Calculated properties

1. Li2AuBi (space group F-43m), r2SCAN-optimized geometry: DFT (PBEsol) (remark: the lattice has imaginary phonons at 295 K in one or more functionals) product ρλ of resistivity and mean free path (constant mean free path) 34.1 ×10⁻¹⁶ Ω m²
2. D024 ZrPt3 (space group P6_3/mmc), r2SCAN-optimized geometry: DFT (PBEsol) product ρλ of resistivity and mean free path (constant mean free path, along a) 90.2 ×10⁻¹⁶ Ω m², product ρλ of resistivity and mean free path (constant mean free path, along c) 41.8 ×10⁻¹⁶ Ω m², product ρλ of resistivity and mean free path (constant mean free path, from the conductivity's mean over directions) 65.1 ×10⁻¹⁶ Ω m²
3. LaPd2Ga3 (space group P6/mmm), r2SCAN structure: r2SCAN meta-GGA product ρλ of resistivity and mean free path (constant mean free path, along a) 10.8 ×10⁻¹⁶ Ω m², product ρλ of resistivity and mean free path (constant mean free path, along c) 16.8 ×10⁻¹⁶ Ω m², product ρλ of resistivity and mean free path (constant mean free path, from the conductivity's mean over directions) 12.3 ×10⁻¹⁶ Ω m²
4. Ta3B2 (space group P4/mbm), r2SCAN structure: r2SCAN meta-GGA product ρλ of resistivity and mean free path (constant mean free path, along a) 18.0 ×10⁻¹⁶ Ω m², product ρλ of resistivity and mean free path (constant mean free path, along c) 11.4 ×10⁻¹⁶ Ω m², product ρλ of resistivity and mean free path (constant mean free path, from the conductivity's mean over directions) 15.1 ×10⁻¹⁶ Ω m²
5. Zr5Ir3 (space group P63/mcm), r2SCAN structure: HSE06 hybrid DFT product ρλ of resistivity and mean free path (constant mean free path, along a) 27.2 ×10⁻¹⁶ Ω m², product ρλ of resistivity and mean free path (constant mean free path, along c) 12.0 ×10⁻¹⁶ Ω m², product ρλ of resistivity and mean free path (constant mean free path, from the conductivity's mean over directions) 19.1 ×10⁻¹⁶ Ω m²
6. LiPdIn2 (space group Fm-3m), r2SCAN-optimized geometry: DFT (PBEsol) product ρλ of resistivity and mean free path (constant mean free path) 12.1 ×10⁻¹⁶ Ω m²
7. HfMoP (space group P-62m), r2SCAN-optimized geometry: r2SCAN meta-GGA product ρλ of resistivity and mean free path (constant mean free path, along a) 39.8 ×10⁻¹⁶ Ω m², product ρλ of resistivity and mean free path (constant mean free path, along c) 16.8 ×10⁻¹⁶ Ω m², product ρλ of resistivity and mean free path (constant mean free path, from the conductivity's mean over directions) 27.3 ×10⁻¹⁶ Ω m²
8. ScNi2Ga (space group Fm-3m), r2SCAN structure: LAK product ρλ of resistivity and mean free path (constant mean free path) 8.78 ×10⁻¹⁶ Ω m²
9. Hf4NiP (space group P4/mcc), r2SCAN-optimized geometry: DFT (PBEsol) product ρλ of resistivity and mean free path (constant mean free path, along a) 20.8 ×10⁻¹⁶ Ω m², product ρλ of resistivity and mean free path (constant mean free path, along c) 12.9 ×10⁻¹⁶ Ω m², product ρλ of resistivity and mean free path (constant mean free path, from the conductivity's mean over directions) 17.3 ×10⁻¹⁶ Ω m²
10. spinel CuZr2S4, r2SCAN-optimized geometry: DFT (PBEsol) product ρλ of resistivity and mean free path (constant mean free path) 21.9 ×10⁻¹⁶ Ω m²
11. SrPd2Bi2 (space group P2_1/m), DFT-r2SCAN optimised structure, b0 < a0 < c0: r2SCAN meta-GGA (remark: without dispersion, so weakly bound layers or chains may lie too far apart) product ρλ of resistivity and mean free path (constant mean free path, from the conductivity's mean over directions) 19.5 ×10⁻¹⁶ Ω m²
12. HfPdSi (space group Pnma), DFT-r2SCAN optimised structure, b0 < a0 < c0: LAK (remark: its Fermi surface is small, so slight doping could change this greatly) product ρλ of resistivity and mean free path (constant mean free path, along a) 179 ×10⁻¹⁶ Ω m², product ρλ of resistivity and mean free path (constant mean free path, along b) 124 ×10⁻¹⁶ Ω m², product ρλ of resistivity and mean free path (constant mean free path, along c) 234 ×10⁻¹⁶ Ω m², product ρλ of resistivity and mean free path (constant mean free path, from the conductivity's mean over directions) 168 ×10⁻¹⁶ Ω m²